crystal	case	functional	remark	result
hydroxylated (101) face of α-cristobalite SiO₂ with 4.9 OH nm⁻² present as single silanols	gain peak (mostly the O-H stretch of weakly hydrogen-bonded OH bonded to Si; the 3rd highest in wavenumber of 3 such) in the infrared difference spectrum (after less before, reacting groups only, field normal to the surface, 20 cm-1 line width) of the step O-H* + HfCp2Cl2 → O-Hf(C5H5)2Cl* + HCl, cell area 1.6 nm²	r2SCAN+rVV10	not checked against measurements; the product may have lower forms	IR intensity gained per cell (single-line equivalent at equal height) 100 km/mol
O₂ on the bare 4H-SiC(11-20) surface	coverage 0.93 × 10¹⁴ cm⁻², molecular state	r2SCAN+rVV10	-	length of the shortest adsorbate-to-surface O-Si bond 1.72 Å; length of the shortest adsorbate-to-surface O-C bond 1.42 Å; largest-magnitude change in O-O bond length on adsorption (signed) 0.307 Å